{"compound": "MgO", "system": "hafnium-on-magnesium substitution, charge +1, spin 1/2, about D4h symmetry, nucleus: Mg with 6 O at 2.08 to 2.14 Å, 3.02 Å from the atom with the most spin, mean of 4 alike", "method": "HSE06 hybrid DFT", "magnesium-25 quadrupole coupling constant eQV_zz/h [MHz]": 1.13, "η": 0.69, "integrated spin magnetization in the atom's Voronoi volume [electrons]": 0.011, "atomic d spin population ρ_d (PAW sphere) [electrons]": 0.002}